First-principles data

compound & space group & system & method & remark & result \\
\hline
Mn3Ge & I4/mmm & neutral Mn vacancy (site 2 of 2), 32-atom cell, Mn-rich & GGA-PBEsol & - & E_form 1.5 eV \\
D022 TiAl3 & I4/mmm & - & vdW-DF3-opt1 & - & mean density of states in a window of roughly ±0.4 eV centred on E_F 0.473 states/eV per atom \\
monoclinic ordered AlP₀.₈Sb₀.₂ & Cm, no. 8 & neutral Al vacancy (site 3 of 5), 50-atom cell & GGA-PBEsol & - & total spin magnetic moment of the cell 1 μB; max. atomic spin moment m_s 0.130 μB \\
monoclinic Bi₄Sb₂Se₄Te₅ & Cm, no. 8 & two-dimensional structure, 2 layers & TASK & doubtful & EA 4.0 eV \\
tetragonal PdNiSn₄ & P4/mmm, no. 123 & (101) facet, 7.3 Å film & r2SCAN meta-GGA & - & work function Φ 4.5 eV \\
Sr2HfTe4 & Pbam & - & GGA-PBEsol & - & elastic Debye temperature θ_D 179.4 K \\
orthorhombic LaPtGe₂ & Cmcm, no. 63 & - & PET-OMat-S (machine-learned potential) & - & B_0 93 GPa \\
rhombohedral NbPtCuNi₃ & R3m, no. 160 & - & DFT-LDA & doubtful: it includes the strain energy of another functional's geometry & ΔE_f -0.3 eV per atom \\
Mg2PdBi & P4/mmm & Li substituting for Mg, 1 in 16 & HSE06 hybrid DFT & - & substitution energy -0.1 eV \\
ZrCoC & P-62m & neutral Co vacancy, 27-atom cell & GGA-PBEsol & - & mean density of states in a window of roughly ±0.4 eV centred on E_F 0.532 states/eV per atom; spin polarisation in the vicinity of the Fermi level 8.15 %; total spin magnetic moment of the cell 3.631 μB; max. atomic spin moment m_s 0.699 μB \\
orthorhombic Ba₂Nb₂O₇ & Cmc2₁, no. 36 & Sn on the Nb site (6-fold site), 1 in 8 & HSE06 hybrid DFT & - & substitution energy 7.0 eV \\
tetragonal Ru₂Co₄NiPtAl₈ & I4/mmm, no. 139 & - & DFT-LDA & - & mean density of states in a window of roughly ±0.4 eV centred on E_F 0.406 states/eV per atom; excess enthalpy over a mechanical mixture of P4/mmm RuCo₂NiAl₄ and P4/mmm RuCo₂PtAl₄ -1.566 meV/atom \\